Formula & Space group & System & Method & Remark & Result \\
\hline
SrMgCdInSn & C2 & - & DFT-HSE06 & - & N(E) within ~0.4 eV of E$_{F}$ 0.218 states/eV per atom; highest zone-center phonon frequency of the computed cell 219.4 cm-1 \\
FeBe$_{3}$ & P4/mmm & +1.6% [110] uniaxial strain & r2SCAN+SOC & not the ground state & N(E) within ~0.4 eV of E$_{F}$ 0.381 states/eV per atom; maximum site-projected spin moment 1.636 μ_B; maximum absolute m$_{orb}$ over all atomic sites 0.026 μ_B \\
Pd$_{3}$Pt$_{3}$Ag$_{2}$ & P2/m & - & vdW-DF2 & - & N(E) within ~0.4 eV of E$_{F}$ 1.382 states/eV per atom; energy of mixing ΔE$_{mix}$ (reference states: Pt$_{3}$Ag and Pd$_{3}$Ag, both in space group R$\bar{3}$m) -15.28 meV per atom \\
W$_{3}$Te$_{4}$ & P6$_{3}$/m & - & DFT-HSE06 & - & N(E) within ~0.4 eV of E$_{F}$ 0.412 states/eV per atom \\
Mo$_{2}$ZrCN$_{2}$ & I4/mmm & - & DFT-PBEsol & - & N(E) within ~0.4 eV of E$_{F}$ 0.533 states/eV per atom; highest zone-center phonon frequency of the computed cell 715.5 cm-1 \\
ordered PbSi$_{0.5}$Ge$_{1.5}$ & P3m1 & - & HSE03 & - & N(E) within ~0.4 eV of E$_{F}$ 0.108 states/eV per atom \\
HfPd$_{2}$Te$_{6}$ & R$\bar{3}$ & - & DFT (LDA) & - & N(E) within ~0.4 eV of E$_{F}$ 0.544 states/eV per atom \\
SnMo$_{3}$S$_{6}$Te$_{2}$ & P3m1 & - & BEEF-vdW & - & N(E) within ~0.4 eV of E$_{F}$ 0.143 states/eV per atom \\